Formula	Symmetry	Case	Functional	Result
Pt2 S1 Se1 Te2	Pm, #6	+1% biaxial strain in the (001) plane	DFT-LDA	density of electronic states g(E) within roughly 0.2 eV on either side of the Fermi level 0.331 states/eV per atom
bcc In	-	-	DFT (PBE)	density of electronic states g(E) within roughly 0.2 eV on either side of the Fermi level 0.462 states/eV per atom; average v_F 15.14 10⁵ m/s
Au1 O2 V1	R-3m, #166	-	DFT (PBE)	density of electronic states g(E) within roughly 0.2 eV on either side of the Fermi level 0.452 states/eV per atom; average v_F 3.066 10⁵ m/s; spin polarisation of the electronic states near the Fermi level 85.89 %; maximum local spin moment 0.799 μB
Al3 Pt2	P-3m1, #164	-2.4% biaxial strain in the (0001) plane	DFT (PBEsol)	density of electronic states g(E) within roughly 0.2 eV on either side of the Fermi level 0.167 states/eV per atom; ΔE vs. the undeformed cell 17.13 meV atom⁻¹; ⟨σ_∥⟩ (tension positive) -7.376 GPa
MnP-type CoAs	-	-	DFT (PBE)	density of electronic states g(E) within roughly 0.2 eV on either side of the Fermi level 0.717 states/eV per atom
Re1 S4 W1	P-6m2, #187	at 6 GPa	DFT-LDA	density of electronic states g(E) within roughly 0.2 eV on either side of the Fermi level 0.489 states/eV per atom; maximum local spin moment 0.000 μB
Hg2 La1 Mg1	Fm-3m, #225	-	RPBE	density of electronic states g(E) within roughly 0.2 eV on either side of the Fermi level 0.490 states/eV per atom; average v_F 7.192 10⁵ m/s
C1 Ge3 Pb1 Si3	R3m, #160	at 3 GPa	DFT (PBE)	density of electronic states g(E) within roughly 0.2 eV on either side of the Fermi level 0.267 states/eV per atom